Computed values

When FeGaTeO6 (space group P-31c) is calculated with r²SCAN+U, the conduction-band density-of-states effective mass is 13 m0, the effective DOS Nc (T = 300 K) is 1.2e+21 cm^-3, the CB1–CB2 separation within the CBM spin channel is 0.06 eV, the effective mass of a hole (m*h) is 3.5 m0, the m*_DOS,h is 7.4 m0 and the valence band effective density of states Nv at 300 K is 5e+20 cm^-3.
We ran DFT (r2SCAN) on KIn(BF4)2 (space group P-3) and found that its conduction-band density-of-states effective mass is 0.90 m0, its effective DOS Nc (T = 300 K) is 2.1e+19 cm^-3, its energy of the next conduction band above the lowest one is 1.01 eV, its effective mass of a hole (m*h) is 6.2 m0, its m*_DOS,h is 12 m0 and its valence band effective density of states Nv at 300 K is 1.1e+21 cm^-3.
We ran r²SCAN+rVV10 on Rb6AgCl5 (space group C2/m) and found that its conduction-band density-of-states effective mass is 1.2 m0, its effective DOS Nc (T = 300 K) is 3.5e+19 cm^-3, its energy of the next conduction band above the lowest one is 0.31 eV, its effective mass of a hole (m*h) is 9.5 m0, its m*_DOS,h is 11 m0 and its valence band effective density of states Nv at 300 K is 9.1e+20 cm^-3.
We ran r²SCAN+rVV10 on SnSb6Te10 (space group R-3m) and found that its conduction-band density-of-states effective mass is 0.66 m0, its effective DOS Nc (T = 300 K) is 1.3e+19 cm^-3, its energy of the next conduction band above the lowest one is 0.02 eV, its effective mass of a hole (m*h) is 0.12 m0, its m*_DOS,h is 0.11 m0 and its valence band effective density of states Nv at 300 K is 8.6e+17 cm^-3.
When C5H15Cl2NPW (space group P-1) is calculated with r²SCAN+rVV10, the conduction-band density-of-states effective mass is 4.7 m0, the effective DOS Nc (T = 300 K) is 2.6e+20 cm^-3, the energy of the next conduction band above the lowest one is 0.62 eV, the effective mass of a hole (m*h) is 8.8 m0, the m*_DOS,h is 8.4 m0 and the valence band effective density of states Nv at 300 K is 6.1e+20 cm^-3.
When Mg2MnSbO6 (space group P1) is calculated with r²SCAN+U, the conduction-band density-of-states effective mass is 10 m0, the effective DOS Nc (T = 300 K) is 8.1e+20 cm^-3, the CB1–CB2 separation within the CBM spin channel is 1.82 eV, the effective mass of a hole (m*h) is 9.6 m0, the m*_DOS,h is 14 m0 and the valence band effective density of states Nv at 300 K is 1.3e+21 cm^-3.
We ran r²SCAN+U on lithiomarsturite (LiCa2Mn2Si5O14(OH)) and found that its conduction-band density-of-states effective mass is 0.47 m0, its effective DOS Nc (T = 300 K) is 8.1e+18 cm^-3, its CB1–CB2 separation within the CBM spin channel is 0.93 eV, its m*_DOS,h is 18 m0, its valence band effective density of states Nv at 300 K is 1.9e+21 cm^-3 and its separation of the two highest valence bands in the VBM spin channel is 0.00 eV.
When RbMnTiS3 (space group P-1) is calculated with DFT (r2SCAN), the conduction-band density-of-states effective mass is 3.2 m0, the effective DOS Nc (T = 300 K) is 1.5e+20 cm^-3, the CB1–CB2 separation within the CBM spin channel is 0.13 eV, the separation between the spin-up and spin-down conduction band minima is 0.02 eV, the effective mass of a hole (m*h) is 7.6 m0 and the m*_DOS,h is 7.3 m0.
When Ga5As3S3 (space group Pmm2) is calculated with DFT (r2SCAN), the conduction-band density-of-states effective mass is 0.17 m0, the effective DOS Nc (T = 300 K) is 1.7e+18 cm^-3, the energy of the next conduction band above the lowest one is 0.74 eV, the effective mass of a hole (m*h) is 0.29 m0, the m*_DOS,h is 0.91 m0 and the valence band effective density of states Nv at 300 K is 2.2e+19 cm^-3.
When NaBa4Re3O12 (space group Im-3m) is calculated with DFT (r2SCAN), the conduction-band density-of-states effective mass is 3.9 m0, the effective DOS Nc (T = 300 K) is 2e+20 cm^-3, the energy of the next conduction band above the lowest one is 0.10 eV, the effective mass of a hole (m*h) is 2.2 m0, the m*_DOS,h is 7.4 m0 and the valence band effective density of states Nv at 300 K is 5.1e+20 cm^-3.
When Ba3Si2 (space group P43212) is calculated with DFT (r2SCAN), the conduction-band density-of-states effective mass is 4.6 m0, the effective DOS Nc (T = 300 K) is 2.5e+20 cm^-3, the energy of the next conduction band above the lowest one is 0.00 eV, the effective mass of a hole (m*h) is 2.0 m0, the m*_DOS,h is 4.3 m0 and the valence band effective density of states Nv at 300 K is 2.3e+20 cm^-3.
When NiCO3 (space group Pnma) is calculated with r²SCAN+U, the conduction-band density-of-states effective mass is 24 m0, the effective DOS Nc (T = 300 K) is 3e+21 cm^-3, the CB1–CB2 separation within the CBM spin channel is 0.00 eV, the effective mass of a hole (m*h) is 3.7 m0, the m*_DOS,h is 6.8 m0 and the valence band effective density of states Nv at 300 K is 4.4e+20 cm^-3.